Calculated properties

rhombohedral C1 Hf1 N1 Ta1(112̄0) (R3̄m), 6.3 Å thick film; r²SCAN; ⟨dNN⟩ 2.095 Å; z_max − z_min of the slab's atomic positions 4.811 Å; shortest nearest-neighbor distance 2.046 Å
rhombohedral C1 Ga1 V2(112̄0) (R3m), 5.8 Å thick film; PBEsol; ⟨dNN⟩ 2.098 Å; z_max − z_min of the slab's atomic positions 4.374 Å; shortest nearest-neighbor distance 1.899 Å
ZrTi4Ir (C2/m), (010) surface, 4.5 Å film; r²SCAN; ⟨dNN⟩ 2.539 Å; z_max − z_min of the slab's atomic positions 2.422 Å; shortest nearest-neighbor distance 2.405 Å
monoclinic Ag2 S6 Ti1 V2(010) (C2/m), 9.9 Å thick film; r²SCAN; ⟨dNN⟩ 2.320 Å; z_max − z_min of the slab's atomic positions 8.770 Å; shortest nearest-neighbor distance 2.233 Å
tetragonal Ca1 Mg1 Y2(110) (P4/mmm), 10.6 Å thick film; r²SCAN; ⟨dNN⟩ 3.344 Å; z_max − z_min of the slab's atomic positions 8.223 Å; shortest nearest-neighbor distance 3.193 Å
Cu1 Ni1, (001) slab, ≈12 Å thick, Cu → Mn substitution at the outermost Cu sites; PBEsol; ⟨dNN⟩ 2.451 Å; out-of-plane distance between the outermost atoms 10.72 Å; substituent–host NN distance in the slab 2.497 Å
tetragonal Ir5 Mg1 Mo4(110) (P4/mmm), 3.9 Å thick film; r²SCAN; ⟨dNN⟩ 2.559 Å; z_max − z_min of the slab's atomic positions 2.445 Å; shortest nearest-neighbor distance 2.521 Å
orthorhombic Ag1 Ir1 Mo1 W1(010) (Pmm2), 6.7 Å thick film; r²SCAN; ⟨dNN⟩ 2.660 Å; z_max − z_min of the slab's atomic positions 4.743 Å; shortest nearest-neighbor distance 2.615 Å
monoclinic Mg1 Rh2 Zn3(010) (P2₁/m), 4.0 Å thick film; r²SCAN; ⟨dNN⟩ 2.500 Å; z_max − z_min of the slab's atomic positions 3.099 Å; shortest nearest-neighbor distance 2.456 Å
Nb3Ru (Immm), (100) surface, 9.6 Å film; r²SCAN; ⟨dNN⟩ 2.635 Å; z_max − z_min of the slab's atomic positions 8.088 Å; shortest nearest-neighbor distance 2.511 Å
tetragonal Mg1 Pd2 Y1(110) (P4/mmm), 9.5 Å thick film; r²SCAN; ⟨dNN⟩ 2.764 Å; z_max − z_min of the slab's atomic positions 7.512 Å; shortest nearest-neighbor distance 2.701 Å
PtAuCuIn (I-4m2), (100) surface, 9.9 Å film; r²SCAN; ⟨dNN⟩ 2.692 Å; z_max − z_min of the slab's atomic positions 9.087 Å; shortest nearest-neighbor distance 2.631 Å
cubic La2 Pd1 Ru1(110) (Fm3̄m), 10.1 Å thick film; r²SCAN; ⟨dNN⟩ 2.712 Å; z_max − z_min of the slab's atomic positions 7.770 Å; shortest nearest-neighbor distance 2.565 Å
hexagonal Ca3 Sn1(101̄1) (P6₃/m), 12.4 Å thick film; r²SCAN; ⟨dNN⟩ 3.217 Å; z_max − z_min of the slab's atomic positions 12.32 Å; shortest nearest-neighbor distance 3.135 Å
tetragonal In1 La1 Mg1 Sr1(110) (P4mm), 5.6 Å thick film; r²SCAN; ⟨dNN⟩ 3.337 Å; z_max − z_min of the slab's atomic positions 3.394 Å; shortest nearest-neighbor distance 3.259 Å
RbSnCl2I (P21/m), (110) surface, 9.2 Å film; r²SCAN; ⟨dNN⟩ 2.744 Å; z_max − z_min of the slab's atomic positions 8.108 Å; shortest nearest-neighbor distance 2.472 Å
Al3 Ca3 Ir1 Si2, (101̄0) slab, ~12 Å thick, indexed on the ordered crystal's axes, outermost Ca replaced by Ba; PBEsol; ⟨dNN⟩ 2.735 Å; out-of-plane distance between the outermost atoms 11.80 Å; substituent–host NN distance in the slab 3.184 Å
monoclinic CuAlTe₂ (copper aluminium ditelluride) (Pm), two-dimensional structure, 1 layer thick; r2SCAN+D3(BJ); ⟨dNN⟩ 2.630 Å; out-of-plane distance between the outermost atoms 3.394 Å; cell parameter a 4.075 Å; b-axis lattice constant 4.081 Å
orthorhombic Al5 Ga1 Ni6(010) (Cmmm), 12.2 Å thick film; r²SCAN; ⟨dNN⟩ 2.449 Å; z_max − z_min of the slab's atomic positions 10.39 Å; shortest nearest-neighbor distance 2.387 Å
monoclinic Ca2 Cu9 Sc1(100) (C2/m), 8.2 Å thick film; r²SCAN; ⟨dNN⟩ 2.525 Å; z_max − z_min of the slab's atomic positions 7.361 Å; shortest nearest-neighbor distance 2.351 Å
tetragonal Cu2 La4 O1(100) (I4/mmm), 12.3 Å thick film; r²SCAN; ⟨dNN⟩ 2.630 Å; z_max − z_min of the slab's atomic positions 10.55 Å; shortest nearest-neighbor distance 2.426 Å
trigonal Ag2 Al1 Y3(101̄0) (P3̄m1), 13.1 Å thick film; r²SCAN; ⟨dNN⟩ 3.015 Å; z_max − z_min of the slab's atomic positions 11.66 Å; shortest nearest-neighbor distance 2.882 Å
tetragonal Co1 Ga1 Zr4(101) (P4/mcc), 4.1 Å thick film; r²SCAN; ⟨dNN⟩ 2.536 Å; z_max − z_min of the slab's atomic positions 2.680 Å; shortest nearest-neighbor distance 2.318 Å
Y5HfN6 (C2/m), (010) surface, 10.1 Å film; r²SCAN; ⟨dNN⟩ 2.239 Å; z_max − z_min of the slab's atomic positions 8.411 Å; shortest nearest-neighbor distance 2.064 Å
orthorhombic Ni1 P1 Sc1(100) (Pnma), 6.3 Å thick film; r²SCAN; ⟨dNN⟩ 2.323 Å; z_max − z_min of the slab's atomic positions 5.697 Å; shortest nearest-neighbor distance 2.175 Å
orthorhombic Be1 S2 Zn1(100) (Pna2₁), 9.3 Å thick film; HSE06; ⟨dNN⟩ 2.108 Å; z_max − z_min of the slab's atomic positions 7.691 Å; shortest nearest-neighbor distance 1.965 Å
tetragonal Al2 Cr1(001) (I4₁/amd), 11.5 Å thick film; r²SCAN; ⟨dNN⟩ 2.703 Å; z_max − z_min of the slab's atomic positions 10.11 Å; shortest nearest-neighbor distance 2.673 Å
RhCu (I41/amd), (001) surface, 11.1 Å film; r²SCAN; ⟨dNN⟩ 2.598 Å; z_max − z_min of the slab's atomic positions 9.193 Å; shortest nearest-neighbor distance 2.588 Å
tetragonal Mo1 Nb1 O4(100) (I4̄m2), 6.0 Å thick film; r²SCAN; ⟨dNN⟩ 1.930 Å; z_max − z_min of the slab's atomic positions 4.807 Å; shortest nearest-neighbor distance 1.838 Å
AuAg4In (C2/m), (100) surface, 4.3 Å film; r²SCAN; ⟨dNN⟩ 2.809 Å; z_max − z_min of the slab's atomic positions 2.767 Å; shortest nearest-neighbor distance 2.767 Å
Hf3Rh2NiGa3 (P-62m), (10-10) surface, 12.3 Å film; r²SCAN; ⟨dNN⟩ 2.584 Å; z_max − z_min of the slab's atomic positions 10.54 Å; shortest nearest-neighbor distance 2.465 Å
orthorhombic C1 N1 Y4(110) (Imma), 5.0 Å thick film; r²SCAN; ⟨dNN⟩ 2.323 Å; z_max − z_min of the slab's atomic positions 2.551 Å; shortest nearest-neighbor distance 2.274 Å